Within rev-vdW-DF2, CHCHCCH* on Co/Si-terminated CoSi2(110) (remark: this method missed its lab check) is found to have a formation energy referenced to gas-phase CH4 and H2 of 4.28 eV. Within a collision-limit estimate on ωB97M(2)//PBE0-D3(BJ), the gas-phase reaction AlMe2Br → AlMeBr + Me (remark: not checked against measurements) is found to have a log10 of an upper bound on the high-pressure rate constant in s⁻¹ at 200 °C of -20.6, a log10 of an upper bound on the high-pressure rate constant in s⁻¹ at 300 °C of -13.8 and a log10 of an upper bound on the high-pressure rate constant in s⁻¹ at 400 °C of -9.1. Si–N bond cleavage by F⁻ in the silicon nitride cluster model SiF3-N(SiH3)2 in aqueous solution (3 further explicit waters, etchant at 1 mol/L, associative path) was studied in PBE0-D3(BJ)/SMD//B3LYP-D4 (remark: this method missed its lab check), where its Gibbs free energy of the fourth transition state (Si-N bond cleavage) relative to the separated reactants at 25 °C equals -19.5 kJ mol⁻¹ and its relative Gibbs energy of the post-reaction complex (25 °C, separated reactants as zero) equals -49.5 kJ mol⁻¹. An O atom (in C9H17HfN2O3; bonded to O and C; accepting an H bond from O) of the adsorbed product of the step O-Hf(C5H5)(NMe2)2* + O3 → O-Hf(C5H5)(NMe2)(NMeCH2-OOOH)* (earlier: HfCp(NMe2)3 binds at O-H and loses NMe2 as HNMe2) on α-cristobalite SiO2(101) with 4.9 single silanols per nm² (coverage 0.61 per nm²) was studied in HSE06 ΔSCF on r2SCAN+rVV10 geometries (remark: not checked against measurements; the product may have lower forms; less sure, as electrons probably drifted into a level that the hole pulls down), where its chemical shift ΔEb of the oxygen 1s binding energy relative to oxygen bonded to oxygen in O3 vapour equals -2.44 eV. The reaction P (adatom) + Si (top layer) → P (top layer) + Si (adatom) (an adatom's exchange into the top layer) on 2×1-reconstructed clean Si(001) surface at +1.5% biaxial in-plane strain (2.44 nm² cell) was studied in r2SCAN+rVV10 (remark: not checked against measurements; a bare dimer is flat rather than buckled in some state; on this stretched face a flat dimer may be lower), where its barrier height equals 1.06 eV and its Ea,rev equals 0.33 eV. Within optB88-vdW//rev-vdW-DF2, surface decomposition of MoOCl4* to MoOCl3* + Cl* on the Si termination of Mo3Si(110) (remark: the same calculation in rev-vdW-DF2 missed its lab check) is found to have a reaction barrier measured from the adsorbed reactant of 0.05 eV and an apparent activation barrier, referenced to the gas-phase reactant of -3.44 eV. the reaction Ti(CH3)Cl3* → Ti(CH3)Cl2* + Cl* on Si-terminated C49-TiSi2(021) (axes a < c < b) was studied in harmonic transition-state theory on optB88-vdW//rev-vdW-DF2 (remark: the same calculation in rev-vdW-DF2 missed its lab check on barriers; the surface itself rearranges; DFT didn't follow the whole path), where its log10 of the site-normalized backward rate constant in s⁻¹ at unit coverages, 300 °C equals 2.6. Within rev-vdW-DF2, adsorbed PH on Co(0001) is found to have a shortest P–Co bond length between adsorbate and surface of 2.15 angstrom and a P–H bond length in the adsorbate of 1.43 angstrom. Within r2SCAN+rVV10, the SiH4 adsorption complex on clean Ru(10-10) (coverage 1.09 per nm², reacted: split into SiH (on Ru) and 3 × H (on Ru), 3 Si-H bonds opened) is found to have a ΔEc,nl on adsorption (nonlocal dispersion term) of -0.37 eV. Within r2SCAN, a Ga atom (bonded to 4 O; 3.35 Å from the defect) at interstitial H (charge +1; as a hydroxyl; nearest metals Ga at 2.5 Å, Zn at 2.5 Å, In at 3.0 Å, Ga at 3.4 Å and In at 3.4 Å) in amorphous In-Ga-Zn oxide (In:Ga:Zn = 1:4:1) (remark: not checked against measurements; a learned potential made the glass; without the cell's charged background, about 0.2 eV higher per unit of positive charge; with the core hole its sign may differ) is found to have an initial-state Ga 1s binding energy relative to the average for gallium in the defect-free film of 0.03 eV and an initial-state contribution to the Ga 1s binding energy shift, referenced to the same atom with no defect present of 0.02 eV. Within ωB97X-D3(BJ), gaseous GeF2Cl2⁺ (doublet, cation of: dichlorodifluorogermane) is found to have a zero-point energy of 0.207 eV, a min. harmonic vib. freq. of 124 cm⁻¹ and a maximum harmonic wavenumber ν̃_max of 857 cm⁻¹. Within RPBE, cubic Rh [Fm-3m] (in tension along [210], other stresses relaxed) is found to have a Cauchy stress at 12.5% tensile strain of 18.8 GPa. H at the Ir(111)/TiN(001) coincidence interface (one solute atom per 1.02 nm², matched at 16:11 surface cells, rotated by 4.3°, TiN strained by 3.6% and 0.3%) was studied in PBEsol (remark: the same calculation in r2SCAN missed its lab check; an idealized interface, with no sites tried inside the TiN), where its Rice-Wang change in work of separation per solute atom, solute on the Ir fracture surface (negative if embrittling) equals -0.68 eV. an unsupported (0001) nanosheet of 6 cation layers taken from the wurtzite polymorph of AlN (P6_3mc) (2×2 cell, with 3 × (Cl⁻ added on the positive face and H⁺ added on the negative face) per 33 Å² cell) was studied in r2SCAN on r2SCAN+rVV10 geometries (remark: not checked against measurements; sensitive to the arrangement of H), where its vacuum level (VL) offset of the +P face with respect to the −P face equals 4.46 eV. CH2C(CH)CCH adsorbed at the Ru/Si-terminated (110) face of CsCl-type RuSi was studied in rev-vdW-DF2, where its shortest C–Si bond length between adsorbate and surface equals 1.86 angstrom, its shortest C–Ru bond length between adsorbate and surface equals 2.11 angstrom, its longest C-H bond length in the adsorbate equals 1.10 angstrom and its r_max(C–C), adsorbate-internal bonds equals 1.47 angstrom. 1.56 at.% In-substituted Si (Fd-3m, impurity density 7.7×10²⁰ cm⁻³) (periodic array of neutral dopants, at the undoped r2SCAN lattice, no spin-orbit coupling) was studied in TASK on r2SCAN geometries (remark: the same calculation in HSE06 missed its lab check), where its calculated change in Eg with doping (host-like valence edge to host-like conduction edge) equals -0.155 eV. Within LAK on r2SCAN geometries, a Ga atom (bonded to 5 O; 3.92 Å from the defect) at an O vacancy (charge +2; the missing O was bonded to 2 In, 1 Ga and 1 Zn; nearest metals Zn at 2.2 Å, Ga at 2.4 Å, In at 2.4 Å, In at 2.6 Å and Zn at 3.5 Å) in non-crystalline In–Ga–Zn oxide with [In]:[Ga]:[Zn] = 2:1:1 (remark: such values missed their lab check; a learned potential made the glass) is found to have a ⁷¹Ga QCC (C_Q) of 11.4 MHz. Within ωB97X-D3(BJ), the reactant complex of the gas-phase abstraction Pt(CH3)2(cod) + OH → Pt(cyclo[CH2CH2CHCHCH2CHCHCH])(CH3)2 + H2O (doublet; cod: 1,5-cyclooctadiene) is found to have an entropy relative to the separated reactants at 298 K and 1 bar of -133.2 J/(mol K), a r(Pt–O) for the extra bond linking the two reactants of 2.16 angstrom, a Pt-O Mayer bond order (extra bond between the reactants) of 0.76, a sum of Hirshfeld atomic charges Σq over the fragment from reactant 1 of 0.29 e and a net spin population on the first reactant fragment of 0.66. Interstitial F in monoclinic HfO2 [P21/c] (net spin 1 μB at charge 0 and 0 μB at charge -1, in a metastable form at charge -1) was studied in r2SCAN + one-dimensional multiphonon theory with HSE06 coupling (remark: depends on where the coupling is taken; such values missed their lab check badly, and real capture can be far faster), where its electron capture cross section by direct multiphonon emission at 300 K for the defect in charge state 0 equals 6.5e-23 cm². anatase-type TiO2 containing 1 oxygen vacancy and 1 Ti-site Ca for every 12 formula units (lowest arrangement found, stress-free, space group Cm) was studied in r2SCAN+rVV10 (remark: not checked against measurements), where its average Ti bond length equals 1.929 angstrom, its effective number of nearest neighbors around Ti equals 5.6, its average Ca bond length equals 2.252 angstrom and its effective number of nearest neighbors around Ca equals 5.5. Within LAK on r2SCAN geometries, an In atom (bonded to 5 O; 3.94 Å from the defect) at interstitial H (charge -1; as H on metal; nearest metals In at 1.8 Å, In at 2.8 Å, Ga at 3.0 Å, Zn at 3.2 Å and In at 3.3 Å) in amorphous InGaZnO4 of low density (5.24 g/cm³) (remark: such values missed their lab check, which had only other elements; a learned potential made the glass; usually not the lowest form at this charge; includes a lasting rearrangement of the glass) is found to have a C_Q(¹¹⁵In) of -254 MHz. Within DD-PBE0, O_i defect in amorphous Ga-Zn oxide, cation ratio Ga:Zn = 1:2 (at a site where it rests at charge 0 as a peroxide ion, with O bonded to Zn at 1.92 Å, Zn at 2.08 Å, and O bonded to Ga at 1.88 Å, Zn at 2.03 Å) (remark: a learned potential made the glass; not checked against measurements, and a related check on crystals missed; a single hole may be bound too weakly; one site in one model; includes a lasting rearrangement of the glass) is found to have a (1−/2−) level's depth below the conduction band minimum of 2.02 eV and a (1−/2−) level relative to the valence band maximum of 1.75 eV. the ionizing electron–TeO2(OH) collision in the gas phase that yields the TeO2 cation, a neutral OH fragment and 2 free electrons was studied in r2SCAN-D4//ωB97X-D3(BJ) (remark: not checked against measurements), where its thermochemical threshold Eth(0 K) equals 12.26 eV. D011 NiAl3 was studied in r2SCAN+rVV10//rev-vdW-DF2, where its ΔHf equals -0.41 eV/atom. Experiment gives it a formation enthalpy of -150.6 kJ/mol. La on the Hf sublattice at the 180° domain boundary on (100) in polar orthorhombic HfO2 (Pca2_1, No. 29) (with the tetragonal pattern kept and the polar layers in register, charge -1, defect at (0.5, 0, 0.5) of the non-polar parent's cell, one defect per 51 Å² of wall) was studied in r2SCAN+rVV10 (remark: not checked against measurements; the fixed cell favours places midway through a step; uncorrected for its images' field, which can attract the wall), where its domain-wall binding energy of the defect (positive = bound) equals 0.074 eV. Within rev-vdW-DF2 with HSE06 band edges, P substituting for Al in AlSb (with the pure elements as reservoirs) (remark: not checked against measurements) is found to have a formation energy with the Fermi level at midgap of 1.92 eV and a stable charge state q at midgap EF of 0.00 e. Within PBEsol, the band of the rock of CH3 bonded to Si (mixed with the antisymmetric Si-C stretch of CH3 bonded to Si; the lower in wavenumber of 2 such; one mode per cell) at the reacting site after the step O-H* + SiMe2(NMe2)2 → O-SiMe2(NMe2)* + HNMe2 on hydroxylated α-Al2O3(0001), with 15.3 bridging OH per nm² (1.4 nm² cell) (remark: such values missed their lab check in r2SCAN+rVV10; the product may have lower forms) is found to have a ν̃_harm of 644 cm⁻¹. Within scalar-relativistic CCSD(T), a pair of neutral Ni and Lu atoms in vacuum (lowest electronic state found, relative to the separate atoms) (remark: not checked against measurements) is found to have a pair potential V(r) at r = 1.5 Å of 7.147 eV, a pair potential V(r) at r = 1.6 Å of 2.986 eV, a pair potential V(r) at r = 1.8 Å of -0.991 eV and a pair potential V(r) at r = 2 Å of -2.321 eV. Within r2SCAN, an interstitially incorporated O2 molecule in amorphous indium-zinc oxide (In:Zn molar ratio of 5:1) (at a site beside a void where it rests at charge 0 as a triplet O2 molecule, with O bonded to In at 2.37 Å, In at 2.44 Å, and O bonded to no metal, Fermi level at the conduction band minimum, against O2 gas) (remark: a learned potential made the glass; not checked against measurements, and a related check on crystals missed; without dispersion; one site in one model; in a larger cell the conduction band may take its electrons; includes a lasting rearrangement of the glass) is found to have an energy required to form the defect in charge state -1 of 0.61 eV. Within r2SCAN on HSE06 geometries, a vacant Ga site in GaAs (charge -2, spin 1/2, about C3v symmetry, nucleus: As with 4 Ga at 2.45 to 2.48 Å, 4.03 Å from the atom with the most spin, mean of 3 alike) (remark: sensitive to the k-mesh) is found to have a CQ(⁷⁵As) of 8.10 MHz and a local spin population from Voronoi analysis of 0.043 electrons. Within r2SCAN on r2SCAN+rVV10 geometries, a surface Si atom (bonded to O and 3 Ge; 1.5 Å below the surface's top heavy atom) of Si0.5Ge0.5(100) with Si–OH and Ge–H on every dimer, alternating sides along the dimer row (remark: one random arrangement of the alloy) is found to have a Bader atomic charge q(Si) in the electronic ground state of 1.17 e and a QTAIM charge of Si in the presence of the core hole, including the hole's charge of 0.43 e. MoCl5 adsorbed on a full inhibitor layer of methanesulfonic acid (bound by MeSO3H + NH2* → CH3SO3* + NH3; 3.4 per nm²) on amorphous Si3N4 surface with 4.3 NH2 nm⁻² and 4.3 NH nm⁻² (1.16 nm² cell, gas at 10 Pa) was studied in transition-state theory on optB88-vdW//r2SCAN+rVV10 (remark: not checked against measurements; one patch of a glass that a learned potential made; the slab has a lower form; with estimated vibrations), where its log10 of the equilibrium site occupancy (fraction of sites) by the intact molecule at 400 °C, neglecting reactions equals -8.7.